Relaxed structures from a DFT study of a free-standing (-111) film of 6 cation layers cut from monoclinic (P21/c) ZrO2; with 2 H2O taken up on each face, doped with 2 La for Zr and 1 O vacancy per 44 Å² cell

They can include metastable forms, forms that only their symmetry keeps from distorting, and reference structures, such as a clean host or a free molecule. Many lattices were held, and may come from another functional. Learned potentials proposed many of the starting structures, and made any amorphous part.

A film (8 H, 2 La, 51 O and 22 Zr atoms), relaxed in r2SCAN+rVV10:
83
Lattice="6.7597 0 0 3.2553 6.5656 0 0 0 35.1" pbc="T T F"
H 1.724 0.735 7.016
H 5.2 0.172 7.186
H 3.969 1.147 7.216
O 4.98 1.112 7.26
O 2.386 1.176 7.557
H 1.847 3.512 7.773
O 8.668 4.368 8.226
O 5.711 3.642 8.801
O 0.301 0.073 8.968
Zr 3.787 4.525 9.344
Zr 5.548 1.588 9.443
O 3.576 2.473 9.462
Zr 2.212 0.911 9.632
O 7.433 6.531 9.634
Zr 7.213 4.534 9.925
O 7.509 2.338 10.219
O 5.293 5.475 10.529
O 2.463 4.624 10.834
O 5.33 1.892 11.482
O 2.489 1.177 11.884
O 7.026 4.294 12.061
Zr 7.273 2.072 12.39
O 0.325 0.027 12.571
Zr 5.53 5.725 12.698
Zr 8.993 5.051 12.837
O 4.241 4.141 13.004
Zr 4.024 2.085 13.084
O 7.48 6.453 13.413
O 2.02 3.031 13.609
O 5.99 2.16 13.986
O 5.34 6.271 14.758
O 9.215 5.332 14.967
O 3.76 1.901 15.256
O 7.023 4.192 15.593
Zr 7.271 6.217 15.664
Zr 2.264 3.319 15.79
Zr 5.708 2.678 15.99
Zr 3.894 6.273 16.152
O 1.029 1.819 16.4
O 4.273 4.157 16.454
O 5.582 0.649 16.556
O 8.862 4.307 17.604
O 6.552 6.276 17.644
O 5.542 2.795 18.142
O 3.906 6.152 18.201
Zr 3.89 4.011 18.714
La 5.385 0.556 19.027
O 3.166 2.15 19.115
La 7.363 3.701 19.246
Zr 2.17 0.39 19.326
O 7.387 1.492 19.968
O 5.397 4.923 19.969
O 2.495 4.778 20.244
O 5.297 1.178 21.239
O 2.58 0.469 21.428
O 7.148 3.657 21.682
Zr 7.214 1.454 22.114
O 4.178 3.508 22.21
Zr 5.592 5.041 22.227
Zr 2.303 4.438 22.347
O 3.666 6.031 22.439
Zr 4.011 1.477 22.741
O 7.543 5.821 23.06
O 2.086 2.375 23.197
O 5.901 1.889 23.647
O 5.411 5.207 24.268
O 2.504 4.555 24.563
O 3.791 1.139 24.887
Zr 7.356 5.5 25.186
O 0.949 0.988 25.445
Zr 2.321 2.57 25.47
Zr 5.74 1.909 25.696
O 7.18 3.521 25.666
Zr 4.028 5.519 25.702
O 4.214 3.397 26.183
O 8.873 6.421 26.286
O 5.862 5.764 26.829
H 2.621 0.091 27.232
O 2.203 2.002 27.513
H 7.38 2.112 27.901
O 6.372 2.211 27.899
H 6.224 3.156 28.04
H 2.859 2.414 28.084

A film (8 H, 2 La, 51 O and 22 Zr atoms), relaxed in r2SCAN+rVV10:
83
Lattice="6.7597 0 0 3.2553 6.5656 0 0 0 35.2" pbc="T T F"
H 1.575 0.96 7.012
H 5.005 0.24 7.117
O 4.843 1.186 7.233
H 3.838 1.276 7.21
O 2.232 1.376 7.578
H 1.793 3.366 7.852
O 8.577 4.251 8.265
O 5.588 3.578 8.824
O 0.207 0.035 8.94
Zr 5.45 1.534 9.444
Zr 3.662 4.478 9.388
O 7.288 6.48 9.506
Zr 2.104 0.868 9.625
O 3.478 2.442 9.608
Zr 7.105 4.49 9.926
O 7.407 2.291 10.235
O 5.188 5.44 10.526
O 9.063 4.72 10.848
O 5.274 1.673 11.491
O 2.359 1.077 11.886
O 6.911 4.19 12.064
Zr 7.182 1.983 12.402
Zr 5.409 5.611 12.695
O 4.072 4.002 12.754
O 3.489 6.518 12.788
Zr 8.87 4.94 12.899
Zr 3.924 2.004 13.02
O 7.334 6.362 13.413
O 1.895 2.921 13.663
O 5.914 2.208 14.002
O 5.148 5.552 14.777
O 3.753 1.972 15.131
O 9.155 5.14 15.086
O 7.088 3.833 15.878
La 7.105 6.199 15.853
Zr 5.527 2.704 15.969
Zr 2.203 3.089 15.955
Zr 3.831 6.074 16.2
O 1.767 1.15 16.543
O 5.762 0.815 16.664
O 4.047 3.964 16.741
O 1.935 3.697 17.993
O 5.785 3.029 18.34
O 4.003 5.979 18.317
O 7.041 5.837 18.507
Zr 3.848 3.87 18.914
La 5.609 0.71 19.14
O 3.536 1.887 19.24
Zr 2.267 0.32 19.461
Zr 7.269 3.904 19.479
O 7.616 1.768 20.023
O 5.361 4.856 20.213
O 2.398 4.641 20.34
O 5.401 1.223 21.373
O 2.596 0.495 21.567
O 7.152 3.716 21.711
Zr 7.296 1.511 22.178
O 4.194 3.531 22.369
Zr 5.602 5.07 22.365
Zr 2.314 4.468 22.465
O 3.675 6.055 22.46
Zr 4.076 1.513 22.845
O 7.567 5.835 23.179
O 2.105 2.432 23.308
O 5.972 1.932 23.753
O 5.421 5.294 24.404
O 2.544 4.618 24.688
O 3.836 1.198 24.979
Zr 7.388 5.558 25.311
O 0.99 1.045 25.588
Zr 2.364 2.625 25.581
Zr 5.786 1.965 25.798
O 7.217 3.58 25.767
Zr 4.058 5.575 25.849
O 4.256 3.449 26.299
O 8.9 6.482 26.408
O 5.905 5.818 26.964
H 2.669 0.144 27.367
O 2.25 2.075 27.626
H 7.419 2.184 28.012
O 6.413 2.279 28.006
H 6.259 3.224 28.143
H 2.91 2.491 28.188
